First-principles data

* CsRbMg2Bi2 [No. 99], In on the Mg site (In_Mg), 1 of 8 replaced: DFT-r2SCAN calculated largest energy gap near the Fermi level 0.290 eV, calculated HOMO-LUMO gap 0.000 eV